{"compound": "BaCuSF", "space_group": "#129", "method": "r2SCAN", "optical dielectric constant calculated with r2SCAN": 5.03}
{"compound": "Li2CuVS4", "space_group": "#82", "method": "r2SCAN", "optical dielectric constant calculated with r2SCAN": 8.67}
{"compound": "BeP2O6", "space_group": "Fdd2", "method": "r2SCAN", "optical dielectric constant calculated with r2SCAN": 2.00}
{"compound": "Cu3ScS3", "space_group": "#162", "method": "r2SCAN", "optical dielectric constant calculated with r2SCAN": 10.39}